| Formula | Space group | System | Method | Remark | Surface energy σ [J/m^2] |
|---|---|---|---|---|---|
| AgCu4 (101) | P4/mmm | 10.6 Å thin film | DFT-LDA | doubtful: it includes the strain energy of another functional's geometry | 1.81 |
| Al2CoNi2Pt (110) | P4mm | 4.0 Å thin film | HSE06 hybrid DFT | doubtful: it includes the strain energy of another functional's geometry | 1.63 |
| NdAl2Ge2 | P-3m1 | (11-20) surface, 6.3 Å film | SevenNet-l3i5 (machine-learned potential) | - | 0.78 |
| GeRhSc (010) | Pnma | 4.1 Å thin film | r2SCAN meta-GGA | - | 1.77 |
| MgCd2STe2 | P3m1 | (11-20) surface, 8.8 Å film | PET-MAD-S 1.6+D3(BJ) (machine-learned potential) | - | 0.40 |
| Ba3Au4Cu2 | C2/m | (001) surface, 8.7 Å film | r²SCAN+SOC | doubtful: it includes the strain energy of another functional's geometry | 0.53 |
| Ni5Pt2 (001) | I4/mmm | 12.0 Å thin film | DFT-LDA | doubtful: it includes the strain energy of another functional's geometry | 2.36 |
| SnCoGe | F-43m | (110) surface, 6.2 Å film | optB88-vdW | doubtful: it includes the strain energy of another functional's geometry | 0.95 |
| Br4FeTl (001) | Pnna | 10.1 Å thin film | r2SCAN meta-GGA | not the ground state | 0.06 |
| Co3Zn (11-20) | P-6m2 | 7.5 Å thin film | DFT (PBEsol) | - | 2.40 |
| AlC2Nb4Si (11-20) | P-6m2 | 4.7 Å thin film | DFT (PBEsol) | - | 2.72 |
| KInGe2O6 | C2/c | (001) surface, 5.4 Å film | r2SCAN meta-GGA | - | 1.06 |
| HfN4NbZr2 (110) | P4/mmm | 11.2 Å thin film | DFT (PBEsol) | - | 1.55 |
| AsScSr (100) | I4/mmm | 8.7 Å thin film | r2SCAN meta-GGA | - | 0.84 |
| YGe | Pnma | (100) surface, 3.9 Å film | optB86b-vdW | doubtful: it includes the strain energy of another functional's geometry | 1.74 |
| Rb2KAt3 | P-3m1 | (11-20) surface, 10.4 Å film | HSE06 hybrid DFT | - | 0.15 |
| Y2Pt4InAl | P-3m1 | (10-10) surface, 7.7 Å film | HSE06 hybrid DFT | doubtful: it includes the strain energy of another functional's geometry | 1.73 |
| C3SiTiW (11-20) | P3m1 | 9.5 Å thin film | PET-OMat-S (machine-learned potential) | - | 1.73 |
| Hf3Se (110) | Cmcm | 10.1 Å thin film | vdW-DF-cx | doubtful: it includes the strain energy of another functional's geometry | 2.02 |
| Cd2Mg2S3Te (11-20) | P3m1 | 6.3 Å thin film | r²SCAN+D3(BJ) | - | 0.53 |
| WPt2 | Immm | (010) surface, 7.9 Å film | DFT-LDA | doubtful: it includes the strain energy of another functional's geometry | 3.42 |
| copper indium sulfide (CuInS2) | Pna21 | (010) face, 7.7 Å thin film | r²SCAN+D3(BJ) | - | 0.66 |
| NbW3Mo8 | Cmmm | (010) surface, 4.7 Å film | vdW-DF | doubtful: it includes the strain energy of another functional's geometry | 3.48 |
| Mg2Pb2Se3Te (010) | P1 | 8.3 Å thin film | r²SCAN+SOC | doubtful: it includes the strain energy of another functional's geometry | 0.29 |
| Ag2LaMg (10-10) | P63/mmc | 4.2 Å thin film | TM | doubtful: it includes the strain energy of another functional's geometry | 1.33 |
| Ru2W (001) | I41/amd | 5.9 Å thin film | r²SCAN+rVV10 | doubtful: it includes the strain energy of another functional's geometry | 3.88 |
| cobalt digermanide (CoGe2) | C2/m | (100) face, 10.8 Å thin film | r2SCAN meta-GGA | - | 1.11 |
| Al4Co3 (0001) | R-3m | 12.8 Å thin film | r2SCAN meta-GGA | - | 1.84 |
| Al2AsB2P3 (11-20) | P3m1 | 8.8 Å thin film | N12 | doubtful: it includes the strain energy of another functional's geometry | 0.29 |
| TaMo5 | P-3m1 | (11-20) surface, 6.7 Å film | r²SCAN+SOC | doubtful: it includes the strain energy of another functional's geometry | 3.14 |
| Y3CoTe | P21/m | (010) surface, 5.8 Å film | HSE06 hybrid DFT | doubtful: it includes the strain energy of another functional's geometry | 0.95 |
| Ag6Au5Cu (001) | Immm | 18.1 Å thin film | r2SCAN meta-GGA | - | 0.99 |